When Ta3Te4 (#176) is calculated with r²SCAN, the density of states within about 0.4 eV of the Fermi level is 0.373 states/eV per atom. We ran HSE06 on a neutral vacant lanthanum site (VLa) (next to 4 La and 12 Ni) in La3Ni8Au (#8) (36-site supercell) and found that its density of states within about 0.4 eV of the Fermi level is 0.472 states/eV per atom. We ran r²SCAN on a neutral vacant boron site (VB) (site 2 of 6) in Na3B20 (#65) (46-site supercell) and found that its density of states within about 0.4 eV of the Fermi level is 0.065 states/eV per atom. When a neutral Si vacancy in Sc2AlSi2 (Immm) (40-atom cell) is calculated with PBEsol, the density of states within about 0.4 eV of the Fermi level is 0.484 states/eV per atom. When a neutral vacant palladium site (VPd) in Sr3PdGa3 (#2) (28-site supercell) is calculated with vdW-DF3-opt2, the density of states within about 0.4 eV of the Fermi level is 0.738 states/eV per atom. When neutral antisite zinc on the zirconium sublattice (ZnZr) (site 2 of 2) in ScZr4Zn5 (#123) (40-site supercell) is calculated with r2SCAN+SOC, the density of states within about 0.4 eV of the Fermi level is 0.649 states/eV per atom. We ran LDA on a cerium-on-lanthanum substitution (CeLa) in LaPdGa5 (#123) (1 in every 4 substituted) and found that its density of states within about 0.4 eV of the Fermi level is 0.559 states/eV per atom. We ran r2SCAN+SOC on Li substituting for Pd in TaPd (P4/nmm) (1 in 16) and found that its density of states within about 0.4 eV of the Fermi level is 0.601 states/eV per atom. When Cu7Sn (#225) is calculated with r²SCAN (remark: doubtful), the density of states within about 0.4 eV of the Fermi level is 0.292 states/eV per atom. We ran WC on Ba2Pt2Au2BiAsSb2 (Pm) and found that its density of states within about 0.4 eV of the Fermi level is 0.344 states/eV per atom. When a germanium-on-aluminum substitution (GeAl) (12-fold site) in G-phase Ti6Ni7Al16 (1 in every 16 substituted) is calculated with HSE06, the density of states within about 0.4 eV of the Fermi level is 0.255 states/eV per atom. We ran rSCAN on a neutral Co vacancy in CoPdSi4 (R-3m) (24-atom cell) and found that its density of states within about 0.4 eV of the Fermi level is 0.230 states/eV per atom. We ran PBEsol on a mercury-on-zinc substitution (HgZn) (site 2 of 5) in CaYZn10 (#47) (1 in every 20 substituted) and found that its density of states within about 0.4 eV of the Fermi level is 0.325 states/eV per atom. We ran r²SCAN on a zinc-on-gallium substitution (ZnGa) in MAX-phase Mo2GaC (1 in every 8 substituted) and found that its density of states within about 0.4 eV of the Fermi level is 0.541 states/eV per atom. We ran HSE06 on a neutral interstitial oxygen atom (O_{i}) in Y4Si3 (#220) (28-site supercell) (remark: doubtful: the average over energy may be far from the value at the Fermi level itself, and can even change the other way) and found that its density of states within about 0.4 eV of the Fermi level is 0.263 states/eV per atom. We ran HISS on a cerium-on-titanium substitution (CeTi) (6-fold site) in titanium(II) oxide (#189) (5.56% Ce-doped) (remark: doubtful: the average over energy may be far from the value at the Fermi level itself, and can even change the other way) and found that its density of states within about 0.4 eV of the Fermi level is 0.061 states/eV per atom. When a neutral vacant zirconium site (VZr) (8-fold site) in Zr3RuFe2 (#123) (24-site supercell) is calculated with r²SCAN, the density of states within about 0.4 eV of the Fermi level is 0.677 states/eV per atom, the spin polarisation near the Fermi level is -16.79 %, the net spin moment of the cell is 10.8 μB and the largest spin moment on one atom is 2.350 μB. When Pt5GaAs (P4/mmm) is calculated with v2-sregTM, the density of states within about 0.4 eV of the Fermi level is 0.226 states/eV per atom. We ran HSE06 on neutral antisite indium on the strontium sublattice (InSr) (18-fold site) in Sr5InAl8 (#166) (28-site supercell) and found that its density of states within about 0.4 eV of the Fermi level is 0.372 states/eV per atom. We ran r²SCAN on a neutral Mg vacancy in Mg2RhAl3 (P63/mmc) (36-atom cell) and found that its density of states within about 0.4 eV of the Fermi level is 0.396 states/eV per atom. When VNi12Ga3 (#123) is calculated with rVV10, the density of states within about 0.4 eV of the Fermi level is 0.857 states/eV per atom, the spin polarisation near the Fermi level is -14.37 % and the largest spin moment on one atom is 0.266 μB. When a silver-on-platinum substitution (AgPt) (next to 12 Pt) in Ru2Pt3 (#166) (1 in every 21 substituted) is calculated with r²SCAN, the density of states within about 0.4 eV of the Fermi level is 0.990 states/eV per atom. When Si2CGe (Pmm2) is calculated with HISS, the density of states within about 0.4 eV of the Fermi level is 0.033 states/eV per atom. We ran PBEsol on Li substituting for Zn in Sr2ZnIn2 (C2/m) (1 in 6) and found that its density of states within about 0.4 eV of the Fermi level is 0.692 states/eV per atom. When BaIn6Ga2 (#123) is calculated with MS-B86bl (remark: doubtful), the density of states within about 0.4 eV of the Fermi level is 0.453 states/eV per atom. When Zr2ZnPd8Ag (#8) (dopants close together) is calculated with HSE06, the density of states within about 0.4 eV of the Fermi level is 0.188 states/eV per atom. When WH (P-3m1) is calculated with HSE12s, the density of states within about 0.4 eV of the Fermi level is 0.299 states/eV per atom. We ran HISS on Hg substituting for Al in Zn7Al (Fm-3m) (1 in 4) and found that its density of states within about 0.4 eV of the Fermi level is 0.269 states/eV per atom. We ran PBEsol on Co25Pb2 (R-3m) (far pair) and found that its density of states within about 0.4 eV of the Fermi level is 1.100 states/eV per atom, its spin polarisation near the Fermi level is -60.05 % and its largest spin moment on one atom is 1.667 μB. We ran HSE06 on Ta5WAs6 (#38) and found that its density of states within about 0.4 eV of the Fermi level is 0.396 states/eV per atom. We ran PBEsol on a gallium-on-silicon substitution (GaSi) in Cu4NiSi2S7 (#1) (1 in every 4 substituted) and found that its density of states within about 0.4 eV of the Fermi level is 0.485 states/eV per atom, its spin polarisation near the Fermi level is -11.47 %, its net spin moment of the cell is 2.054 μB and its largest spin moment on one atom is 0.657 μB. We ran HSE06 on MgYSn2 (#123) and found that its density of states within about 0.4 eV of the Fermi level is 0.435 states/eV per atom.